compound, symmetry, case, functional, remark, work function [eV]
tetragonal intermetallic Ba4Mg5La, P4/mmm, "(110)-oriented surface, 5.9 Å slab", r2SCAN+SOC, -, 2.6
Nb2Mo3S7Se3, -, "neutral vacant S site (site 6 of 7) in a sheet, cell size N_atoms = 30", GGA-PBEsol, doubtful, 5.9